Computed values

Crystal; Space group; Functional; Result
BaBe2(PO4)2; P-3m1; derived from AFQMC on cohesion (with the RPA's size correction); correlation contribution to the cohesive energy 1.82 eV per atom
Al2TiN3; P-3m1; DFT-r2SCAN; energy of formation -1.53 eV per atom